Computed values

Crystal	Symmetry	Case	Method	Remark	Result
GaP	P63mc	inversion domain boundary of the type IDB* on (10-10)	r²SCAN	-	normal displacement across the fault (positive for expansion) 0.072 angstrom
P63mc 4H-SiC with 6.25% Ge occupancy of the C sublattice (3.0×10²¹ cm⁻³)	-	dopants: neutral and periodic, site: hexagonal, neighbors: 4 Si, lattice: undoped r2SCAN, site symmetry: 3m, SOC: off	HSE06 on r2SCAN geometries	not checked against measurements; another form is close in energy, and other methods may prefer it	conduction electron group velocity as a fraction of the undoped band's at the filling level for one electron per dopant atom, corrected for folding by the dopant superlattice 0.97; spectral weight retained by the unfolded CB at the energy that one electron per dopant would fill it to 81 %; site-projected CB weight on Ge (at the filling level for 1 electron/dopant) 5.3 %; projected weight of the undoped conduction band on the atom to be replaced, at the level one electron per dopant would reach 1.6 %
the reaction Co(CO)3(NO)* + O* → Co(CO)2(NO)* + CO2* on Co(0001)	-	-	optB88-vdW//rev-vdW-DF2	the same calculation in rev-vdW-DF2 missed its lab check; a ligand is bound by another atom than usual; only an estimate, as no saddle converged	reaction barrier referenced to the separately adsorbed reactants 1.58 eV
the reaction Mo(CO)* → Mo* + CO* on Mo(321)	-	-	r2SCAN+rVV10//rev-vdW-DF2	the same calculation in rev-vdW-DF2 missed its lab check	activation energy (Ea) relative to the adsorbed reactant state 0.66 eV
silicon nitride wet-etch step in which aqueous F⁻ with NH₄⁺ breaks the Si-N bond of the model cluster Si(NH₂)₃-N(SiH₃)₂	-	1 M pre-complexed etchant, +3 explicit H2O, associative route	LC-ωPBE-D3(BJ)/SMD//B3LYP-D4	this method missed its lab check	complexation free energy at 25 °C (reactant complex minus separated reactants) 22.0 kJ/mol; Gibbs free energy of the first transition state (Si-O bond formation and H transfer) relative to the separated reactants at 25 °C 55.6 kJ/mol; Gibbs free energy of the first intermediate (adduct) relative to the separated reactants at 25 °C 6.2 kJ/mol; free energy of the hydrogen-transfer transition state TS2 with respect to the isolated reactants at 25 °C 14.3 kJ/mol; G(INT2, adduct) − G(separated reactants) at 25 °C -19.6 kJ/mol; Gibbs energy of the third activated complex (Si-F bond forming) minus the summed Gibbs energies of the individual reactants at 25 °C 22.6 kJ/mol
single Na impurity in carbon-doped silicon oxide (SiCOH) with 25% CH₂ bridging	-	charge q = 0, average of all cells	r²SCAN	not checked against measurements; the glass is a bond-switching model; charge or spin leaves the guest in some cells	diffusion barrier for 10 Å of travel starting at the global-minimum site 0.62 eV
amorphous Hf0.5Zr0.5O2 on amorphous SiO2	-	model's 56 O atoms bonded to two Si in the amorphous SiO2 in a stack	PBEsol on HSE06 geometries	atoms' shifts narrowly missed their lab check; one small model of the interface; includes this model's interface dipole	mean initial-state O 1s BE shift vs. the mean line inside the a-Hf₀.₅Zr₀.₅O₂ 0.08 eV; minimum O 1s binding-energy shift in the initial-state approximation, referenced to the mean line inside the amorphous Hf₀.₅Zr₀.₅O₂ layer -0.29 eV; maximum O 1s binding-energy shift in the initial-state approximation, referenced to the mean in the amorphous Hf₀.₅Zr₀.₅O₂ interior 0.55 eV
a-InGaO (In:Ga = 3:1)	-	O atom (bonded to 3 In at 2.05 to 2.10 Å), quenched structure 2, no defects	r2SCAN with semicore states	such values missed their lab check; a learned potential made the glass	C_Q (e²qQ/h) of ¹⁷O 5.40 MHz